Simulation summary

Within MACE-MPA-0 (machine-learned potential), SnHgCu2SeS3 (#8) is found to have a Hill shear modulus of 19.36 GPa, an isotropic Young's modulus in the Voigt–Reuss–Hill (VRH) scheme of 52.08 GPa, a largest normal-mode wavenumber at the simulation cell's Brillouin-zone center of 300.3 cm-1, an energy of mixing ΔE_mix (reference states: Cu2HgSnSe4 and Cu2HgSnS4, both in space group I-42m) of 0.550 meV per atom, a ν_H of 0.345 and a longitudinal wave velocity of the polycrystalline aggregate of 3.805 km s⁻¹. Mg2Ni3As (P63/mmc) was studied in PET-OMat-S (machine-learned potential), where its Hill shear modulus equals 53.67 GPa, its isotropic Young's modulus in the Voigt–Reuss–Hill (VRH) scheme equals 139.0 GPa, its elastic stiffness coefficient c11 equals 195.9 GPa, its elastic stiffness coefficient c12 equals 72.97 GPa, its elastic stiffness coefficient c13 equals 67.18 GPa and its elastic stiffness coefficient c33 equals 209.5 GPa. BiAl2BO6 (C2) was studied in SevenNet-0 (machine-learned potential), where its Hill shear modulus equals 37.37 GPa, its isotropic Young's modulus in the Voigt–Reuss–Hill (VRH) scheme equals 97.39 GPa, its largest normal-mode wavenumber at the simulation cell's Brillouin-zone center equals 931.7 cm-1, its ν_H equals 0.303, its longitudinal wave velocity of the polycrystalline aggregate equals 5.130 km s⁻¹ and its transverse wave speed c_T in a polycrystalline solid equals 2.726 km s⁻¹. Within PET-MAD-S 1.6 (machine-learned potential), In6Se3S5 (#8) is found to have a Hill shear modulus of 14.15 GPa, an isotropic Young's modulus in the Voigt–Reuss–Hill (VRH) scheme of 39.21 GPa, a largest normal-mode wavenumber at the simulation cell's Brillouin-zone center of 266.3 cm-1, an energy of mixing ΔE_mix (reference states: In3S4 and In3Se4, both in space group Fd-3m) of 7.210 meV per atom, a ν_H of 0.386 and a longitudinal wave velocity of the polycrystalline aggregate of 3.873 km s⁻¹. Within PBEsol, Sr4Ca4Si3Ge (I4mm) is found to have a Hill shear modulus of 20.30 GPa, an isotropic Young's modulus in the Voigt–Reuss–Hill (VRH) scheme of 50.86 GPa, a largest normal-mode wavenumber at the simulation cell's Brillouin-zone center of 252.1 cm-1, an energy of mixing ΔE_mix (reference states: SrCaGe and SrCaSi, both in space group P4/nmm) of 0.114 meV per atom, a ν_H of 0.253 and a longitudinal wave velocity of the polycrystalline aggregate of 4.487 km s⁻¹. Within SevenNet-0 (machine-learned potential), AuNi5 (#65) is found to have a Hill shear modulus of 52.44 GPa, an isotropic Young's modulus in the Voigt–Reuss–Hill (VRH) scheme of 144.9 GPa, a ν_H of 0.381, a longitudinal wave velocity of the polycrystalline aggregate of 4.919 km s⁻¹, a transverse wave speed c_T in a polycrystalline solid of 2.154 km s⁻¹ and a Debye temperature derived from elastic moduli of 316.2 K. PtCo4 (#87) was studied in MEAM (force field), where its Hill shear modulus equals 69.19 GPa, its isotropic Young's modulus in the Voigt–Reuss–Hill (VRH) scheme equals 186.5 GPa, its elastic stiffness coefficient c11 equals 291.2 GPa, its elastic stiffness coefficient c12 equals 156.4 GPa, its elastic stiffness coefficient c13 equals 166.9 GPa and its elastic stiffness coefficient c33 equals 273.7 GPa. Within HSE06, Cd3MgTe4 (#215) is found to have a Hill shear modulus of 14.17 GPa, an isotropic Young's modulus in the Voigt–Reuss–Hill (VRH) scheme of 37.92 GPa, an elastic stiffness coefficient c11 of 50.56 GPa, an elastic stiffness coefficient c12 of 33.31 GPa, an elastic stiffness coefficient c44 of 19.76 GPa and a ν_H of 0.338. GaAgS2O8 (#12) was studied in r2SCAN, where its Hill shear modulus equals 28.85 GPa, its isotropic Young's modulus in the Voigt–Reuss–Hill (VRH) scheme equals 73.91 GPa, its ν_H equals 0.281, its longitudinal wave velocity of the polycrystalline aggregate equals 4.771 km s⁻¹, its transverse wave speed c_T in a polycrystalline solid equals 2.634 km s⁻¹ and its Debye temperature derived from elastic moduli equals 378.6 K. Co4P4TeSe3 (#7) was studied in SevenNet-0 (machine-learned potential), where its Hill shear modulus equals 38.88 GPa, its isotropic Young's modulus in the Voigt–Reuss–Hill (VRH) scheme equals 104.9 GPa, its largest normal-mode wavenumber at the simulation cell's Brillouin-zone center equals 347.8 cm-1, its energy of mixing ΔE_mix (reference states: CoPSe and CoPTe, both in space group Pbca) equals 6.592 meV per atom, its ν_H equals 0.349 and its longitudinal wave velocity of the polycrystalline aggregate equals 5.056 km s⁻¹. Within PET-OMat-S (machine-learned potential), AlCo2Ti (#44) is found to have a Hill shear modulus of 39.19 GPa, an isotropic Young's modulus in the Voigt–Reuss–Hill (VRH) scheme of 108.9 GPa, a ν_H of 0.389, a longitudinal wave velocity of the polycrystalline aggregate of 5.815 km s⁻¹, a transverse wave speed c_T in a polycrystalline solid of 2.478 km s⁻¹ and a Debye temperature derived from elastic moduli of 358.9 K. Zn2MgSr (#166) was studied in MACE-MPA-0 (machine-learned potential), where its Hill shear modulus equals 16.44 GPa, its isotropic Young's modulus in the Voigt–Reuss–Hill (VRH) scheme equals 41.97 GPa, its elastic stiffness coefficient c11 equals 62.20 GPa, its elastic stiffness coefficient c12 equals 27.06 GPa, its elastic stiffness coefficient c13 equals 16.59 GPa and its elastic stiffness coefficient c33 equals 44.15 GPa. AlKSeS (#5) was studied in PET-OMat-S (machine-learned potential), where its Hill shear modulus equals 7.53 GPa, its isotropic Young's modulus in the Voigt–Reuss–Hill (VRH) scheme equals 19.18 GPa, its largest normal-mode wavenumber at the simulation cell's Brillouin-zone center equals 482.3 cm-1, its energy of mixing ΔE_mix (reference states: KAlS2 and KAlSe2, both in space group C2/c) equals 4.037 meV per atom, its ν_H equals 0.274 and its longitudinal wave velocity of the polycrystalline aggregate equals 3.129 km s⁻¹. Within PET-OMat-S (machine-learned potential), Al2InP2Sb (#8) is found to have a Hill shear modulus of 34.05 GPa, an isotropic Young's modulus in the Voigt–Reuss–Hill (VRH) scheme of 86.26 GPa, a ν_H of 0.267 and a hardness (Vickers, empirical estimate) of 5.141 GPa. Within MACE-MPA-0 (machine-learned potential), LaSnSbO6 (P312) is found to have a Hill shear modulus of 52.78 GPa, an isotropic Young's modulus in the Voigt–Reuss–Hill (VRH) scheme of 138.6 GPa, an elastic stiffness coefficient c11 of 234.2 GPa, an elastic stiffness coefficient c12 of 109.1 GPa, an elastic stiffness coefficient c13 of 79.10 GPa and an elastic stiffness coefficient c33 of 149.2 GPa. Within SevenNet-0 (machine-learned potential), AuBa2Sb (#123) is found to have a Hill shear modulus of 8.41 GPa, an isotropic Young's modulus in the Voigt–Reuss–Hill (VRH) scheme of 22.88 GPa, an elastic stiffness coefficient c11 of 37.82 GPa, an elastic stiffness coefficient c12 of 19.89 GPa, an elastic stiffness coefficient c13 of 22.41 GPa and an elastic stiffness coefficient c33 of 42.42 GPa. Zn2Hg2CdTe5 (#119) was studied in PBEsol, where its Hill shear modulus equals 17.16 GPa, its isotropic Young's modulus in the Voigt–Reuss–Hill (VRH) scheme equals 45.66 GPa, its elastic stiffness coefficient c11 equals 71.86 GPa, its elastic stiffness coefficient c12 equals 24.35 GPa, its elastic stiffness coefficient c13 equals 37.94 GPa and its elastic stiffness coefficient c33 equals 59.51 GPa. Within PET-MAD-S 1.6 (machine-learned potential), Li2MgZrSeS3 (Pm) is found to have a Hill shear modulus of 34.23 GPa, an isotropic Young's modulus in the Voigt–Reuss–Hill (VRH) scheme of 84.28 GPa, a largest normal-mode wavenumber at the simulation cell's Brillouin-zone center of 355.1 cm-1, an energy of mixing ΔE_mix (reference states: Li2MgZrSe4 and Li2MgZrS4, both in space group P2/m) of 9.336 meV per atom, a ν_H of 0.231 and a longitudinal wave velocity of the polycrystalline aggregate of 5.362 km s⁻¹. Cs2AlF5 (P4/mmm) was studied in SevenNet-l3i5 (machine-learned potential), where its Hill shear modulus equals 13.60 GPa, its isotropic Young's modulus in the Voigt–Reuss–Hill (VRH) scheme equals 34.18 GPa, its elastic stiffness coefficient c11 equals 41.98 GPa, its elastic stiffness coefficient c12 equals 4.59 GPa, its elastic stiffness coefficient c13 equals 15.37 GPa and its elastic stiffness coefficient c33 equals 67.32 GPa. Within PET-OMAD-S (machine-learned potential), HgCd4S2Se3 (#8) is found to have a Hill shear modulus of 14.51 GPa, an isotropic Young's modulus in the Voigt–Reuss–Hill (VRH) scheme of 39.94 GPa, a ν_H of 0.377, a longitudinal wave velocity of the polycrystalline aggregate of 3.529 km s⁻¹, a transverse wave speed c_T in a polycrystalline solid of 1.570 km s⁻¹ and a Debye temperature derived from elastic moduli of 176.2 K. Within MACE-MPA-0 (machine-learned potential), Al3Ga2In2N7 (#160) is found to have a Hill shear modulus of 83.66 GPa, an isotropic Young's modulus in the Voigt–Reuss–Hill (VRH) scheme of 213.7 GPa, an elastic stiffness coefficient c11 of 305.6 GPa, an elastic stiffness coefficient c12 of 101.0 GPa, an elastic stiffness coefficient c13 of 74.34 GPa and an elastic stiffness coefficient c33 of 328.4 GPa. Rh8W (#139) was studied in MACE-MPA-0 (machine-learned potential), where its Hill shear modulus equals 149.0 GPa, its isotropic Young's modulus in the Voigt–Reuss–Hill (VRH) scheme equals 379.9 GPa, its elastic stiffness coefficient c11 equals 495.6 GPa, its elastic stiffness coefficient c12 equals 129.9 GPa, its elastic stiffness coefficient c13 equals 214.4 GPa and its elastic stiffness coefficient c33 equals 429.0 GPa. Within PET-OMat-S (machine-learned potential), Pu4SbP3 (#221) is found to have a Hill shear modulus of 43.66 GPa, an isotropic Young's modulus in the Voigt–Reuss–Hill (VRH) scheme of 107.8 GPa, a largest normal-mode wavenumber at the simulation cell's Brillouin-zone center of 205.2 cm-1, an energy of mixing ΔE_mix (reference states: PuSb and PuP, both in space group Fm-3m) of 118.4 meV per atom, a ν_H of 0.234 and a longitudinal wave velocity of the polycrystalline aggregate of 3.551 km s⁻¹. Ni5Mn (#189) was studied in PET-OMat-S (machine-learned potential), where its Hill shear modulus equals 76.04 GPa, its isotropic Young's modulus in the Voigt–Reuss–Hill (VRH) scheme equals 184.6 GPa, its elastic stiffness coefficient c11 equals 223.7 GPa, its elastic stiffness coefficient c12 equals 75.45 GPa, its elastic stiffness coefficient c13 equals 28.71 GPa and its elastic stiffness coefficient c33 equals 255.0 GPa.